Calculated properties

| Formula | Case | Theory | Remark | Lower limit of log10(uptake rate on TiN(100) / uptake rate on SiO2) at 150 °C | Lower limit of log10(uptake rate on TiN(100) / uptake rate on SiO2) at 250 °C | Lower limit of log10(uptake rate on TiN(100) / uptake rate on SiO2) at 350 °C | log10(r_TiN(100)/r_SiO2) upper bound (150 °C) | log10(r_TiN(100)/r_SiO2) upper bound (250 °C) | log10(r_TiN(100)/r_SiO2) upper bound (350 °C) |
|---|---|---|---|---|---|---|---|---|---|
| bare TiN(100) versus amorphous SiO2 with 4.1 OH per nm² | initial uptake of bis(cyclopentadienyl)ruthenium after the inhibitor butanal (100 Pa; a layer with a one-molecule gap in each cell wherever it stays), precursor at 10 Pa | transition-state theory on r2SCAN+rVV10 (no better than guessing on published processes) | this method missed its lab check on sticking probabilities; first steps on ideal surfaces, not a film's selectivity; one patch of a glass that a learned potential made; the limits are for a further step that takes 1 s or no time; the slab has a lower form; this approach missed its lab check on selectivity; uptake on TiN(100) is rough | -19.4 | -16.6 | -15.8 | -18.3 | -15.5 | -13.6 |